Calculations on the aqueous oxidation of the Si-Ge bond of Si(SiH3)2(OH)-GeH3 (a cluster model of SiGe) by H2O2 (3 further explicit waters, etchant at 1 mol/L, multistep oxidation) with PBE0-D3(BJ)/SMD//B3LYP-D4 (remark: this method missed its lab check) yield a free energy of the pre-reaction complex with respect to the isolated reactants at 25 °C of 10.9 kJ mol⁻¹, a G(first intermediate, adduct) − G(separated reactants) at 25 °C of 72.0 kJ mol⁻¹, a Gibbs free energy of the second transition state (H transfer) relative to the separated reactants at 25 °C of 76.1 kJ mol⁻¹, a G(INT2, adduct) − G(separated reactants) at 25 °C of 75.5 kJ mol⁻¹, a Gibbs energy of the third transition state relative to the separated reactants (Ge-O forms, Si-Ge breaks, O-O breaks and 2 H transfers, 25 °C) of 82.9 kJ/mol and a ΔG(separated reactants → product complex) at 25 °C of -410.7 kJ mol⁻¹.

With CCSD(T)//ωB97X-D3(BJ), we obtain for the gas-phase dissociative electron attachment e⁻ + SeMe(SH) → SeMe⁻ + SH (remark: not checked against measurements) a thermodynamic threshold energy at 0 K of 0.64 eV.

Calculations on a vacancy of B next to a vacancy of N in h-BN in P63/mmc (at the measured lattice, charge -1, spin 1/2, about C2v symmetry, nucleus: B with 3 N at 1.43 to 1.45 Å, 3.78 Å from the atom with the most spin, mean of 2 alike) with hybrid DFT (HSE06) (remark: in a test radical the isotropic part was over 25% off the all-electron value) yield a ¹¹B isotropic HFCC of 1.82 MHz and a ¹¹B anisotropic hyperfine constant b (A∥ = a + 2b) of 0.51 MHz.

Calculations on isolated Ag atom on substrate-free 1H-TaS2 single layer with a through-thickness S divacancy, one S atom missing from each face at the same lateral site with r2SCAN+rVV10 on rev-vdW-DF2 geometries (remark: not checked against measurements; assumes that the spin changes freely; noisy, as this method makes the sheet falsely magnetic) yield an out-of-plane migration barrier through the layer from the landing site of 1.75 eV.

Calculations on (Mg, Hf)-codoped w-AlN with Mg on 8.33% and Hf on 8.33% of cation sites (zero external stress, random alloy modelled by one Al40Mg4Hf4N48 SQS) with hybrid DFT (HSE06) (remark: the same calculation in r2SCAN+rVV10 missed its lab check) yield an ε∞ perpendicular to c of 4.37 and an ε∞ (E ∥ c) of 4.61.

Calculations on the elementary step SiHBr* → SiBr* + H* on Si-terminated MoSi2(10-11) (hexagonal phase) with r2SCAN+rVV10//rev-vdW-DF2 (remark: not checked against measurements) yield a surface reaction energy ΔE, each adsorbate in its own cell of -0.58 eV.

With DFT (r2SCAN), we obtain for H interstitial in amorphous In-Zn-O (In:Zn = 1:3) (q = -1, H–In = 2.00 and 2.09 Å, nearest O at 2.56 Å from H) (remark: a learned potential made the glass; this method's wavenumbers just missed their lab check) a harmonic ν_max of H of 1228 cm-1 and a Bader charge of H of -0.51 e.

Calculations on the on-top (AbA AbA) configuration of parallel double-layer WS2 (vertical pressure Pz = 2 GPa, site labels in bottom-up order, uppercase anions) with optB86b-vdW (remark: not checked against measurements; sensitive to the choice of valence shells) yield a stacking energy (enthalpy) relative to AbA BcB of 127.38 meV per unit cell and a distance from the top atomic plane of the lower layer to the bottom atomic plane of the upper layer of 3.425 Å.

Calculations on a Cl atom (in BCl2; bonded to B, and to Rh of the surface; one of 2 alike) of reacted BCl3 (split into BCl2 (on Rh) and Cl (on Rh)) on pristine Rh(111) (adsorbed at a surface density of 1.01 × 10¹⁴ per cm²) with r2SCAN on r2SCAN+rVV10 geometries (remark: other products may be lower) yield a Bader effective charge of chlorine in the ground state of -0.63 e, a Bader charge of Cl with the core hole (hole charge included) of -0.06 e, a number of electrons gained by the adsorbate on core-hole formation from Bader analysis, which overestimates the charge transfer of 0.69 and a spread of the Cl 2p3/2 initial-state shifts across like atoms (highest minus lowest) of 0.11 eV.

With r2SCAN+rVV10, we obtain for the etch step *Co + *I → CoI(g) (the Co is an adatom, and takes I from the terrace) on Co(0001) with 1.2×10¹⁴ I/cm² on its terrace (simulation cell with a 0.84 nm² cross-section parallel to the surface) (remark: not checked against measurements; a higher saddle may lie on the way; the open-shell product is less sure) a max_(i<j) (Ej − Ei) along the reaction path, including desorption of 4.16 eV.

Calculations on the etch reaction ZnCl2(s) + C2H6(g) → ZnCl(C2H5)(g) + HCl(g) of ZnCl2 in its bulk form in Pna21 with ωB97M-V//r2SCAN+rVV10 (remark: only r2SCAN+rVV10 has a lab check's verdict) yield a ΔE_rxn per atom removed (overall reaction) of 3.03 eV.

With transition-state theory on r2SCAN+rVV10, we obtain for the reaction HfI4 → HfI3* + I* on amorphous TiO2 film surface with an areal OH density of 4.1/nm² (A = 1.46 nm², P = 10 Pa) (remark: this method missed its lab check on sticking probabilities; one patch of a glass that a learned potential made; other bonds change too; the product can fall back, so it assumes a further step that takes 1 s; with estimated vibrations) a lg(r_net / s⁻¹) per site, competing pathways excluded, T = 150 °C of -6.3, a lg(r_net / s⁻¹) per site, competing pathways excluded, T = 250 °C of -5.2, a lg(r_net / s⁻¹) per site, competing pathways excluded, T = 350 °C of -4.5 and a lg(r_net / s⁻¹) per site, competing pathways excluded, T = 450 °C of -4.2.

With LAK on r2SCAN geometries, we obtain for a Zn atom (bonded to 4 O; to 5 O without the defect; 3.99 Å from the defect) at interstitial H (charge -1; as H on metal; nearest metals Zn at 1.6 Å, In at 1.9 Å, Zn at 2.4 Å, Zn at 2.7 Å and In at 2.8 Å) in amorphous In-Zn oxide (In:Zn = 1:1) (remark: such values missed their lab check; a learned potential made the glass; usually not the lowest form at this charge; the sign means little, as η is near 1) a nuclear quadrupole coupling constant C_Q of ⁶⁷Zn of 18.5 MHz.

Calculations on HF2⁻-induced splitting of GeCl2(OH)-OGeH3 (GeO2 model cluster) at its Ge–O bond under aqueous conditions (with 3 extra explicit water molecules and 1 M etchant, via an associative route) with ωB97M-V/SMD//B3LYP-D4 (remark: this method missed its lab check) yield an electronic energy ΔE of the prereaction complex referenced to the free reactants of -47.8 kJ mol⁻¹, an Eel(TS1, Ge-F formation) − Eel(separated reactants) of -33.9 kJ mol⁻¹, an electronic energy ΔE of the first intermediate (an adduct) with the separated reactants as zero of -71.5 kJ mol⁻¹, an electronic energy of the second transition state relative to the separated reactants (Ge-F forms and 3 H transfers) of -40.1 kJ/mol, an electronic energy of the adduct intermediate IM2 with respect to the separated reactants of -94.6 kJ mol⁻¹ and a TS3 electronic energy (Ge-O bond breaks, vs. free reactants) of -62.5 kJ mol⁻¹.

With DFT (r2SCAN), we obtain for a Zn atom (bonded to 4 O; 2.50 Å from the defect) at interstitial H (charge +1; as a hydroxyl; nearest metals Zn at 2.5 Å, Zn at 2.6 Å, In at 2.7 Å, In at 2.8 Å and Ga at 2.9 Å) in amorphous In-Ga-Zn-O (In:Ga:Zn = 1:1:2) (remark: such values missed their lab check; a learned potential made the glass; includes a lasting rearrangement of the glass) a nuclear quadrupole coupling constant C_Q of ⁶⁷Zn of -20.9 MHz and a ηQ of 0.75.

With DFT (r2SCAN), we obtain for Ti at the Zr position (Ti_Zr) in baddeleyite (ZrO2) (charge state 0) an avg. Bader charge (2 O sites, 1.9 Å from defect center) of -1.23 e, a Bader atomic charge at a single O site (distance to defect centre: 2.0 Å) of -1.25 e, an avg. Bader charge (2 O sites, 2.1 Å from defect center) of -1.33 e, an avg. Bader charge (2 O sites, 2.3 Å from defect center) of -1.33 e, a Bader atomic charge at a single Zr site (distance to defect centre: 3.3 Å) of 2.66 e and an avg. Bader charge (2 Zr sites, 3.4 Å from defect center) of 2.66 e.